Computed values

AsCl2⁺ + hmds + 2 e⁻ channel of gas-phase electron-impact ionization of AsCl2(hmds), hmds: bis(trimethylsilyl)amido by PBE0-D3(BJ)//ωB97X-D3(BJ) (remark: not checked against measurements) => 0 K thermochemical limit for the reaction 11.79 eV
gas-phase dissociative electron attachment e⁻ + LaH(OiPr)2 → LaH(OiPr)⁻ + OiPr by ωB97M-V//ωB97X-D3(BJ) (remark: not checked against measurements) => 0 K thermochemical limit for the reaction 4.26 eV
the gas-phase dissociative electron attachment e⁻ + Sc(NH2)(OiPr)2 → Sc(NH2)(OiPr) + OiPr⁻ by ωB97M-V//ωB97X-D3(BJ) (remark: not checked against measurements) => 0 K thermochemical limit for the reaction 3.35 eV
gas-phase dissociative electron attachment e⁻ + ScH(iPr)2 → ScH(iPr) + iPr⁻ by PBE0-D3(BJ)//ωB97X-D3(BJ) (remark: not checked against measurements) => 0 K thermochemical limit for the reaction 2.99 eV